First-principles data

Within r2SCAN, Se on N's site in wurtzite AlN (space group P63mc) (charge -1) is found to have a distance from Se to Al (the 2 nearest Al) of 2.27 Å, a stretching force constant between Se and Al (the 2 nearest Al) of 10.8 eV/Å², a distance from Se to Al (the 3rd nearest Al) of 2.32 Å, a stretching force constant between Se and Al (the 3rd nearest Al) of 8.4 eV/Å², a distance from Se to Al (the 4th nearest Al) of 2.41 Å and a stretching force constant between Se and Al (the 4th nearest Al) of 5.3 eV/Å².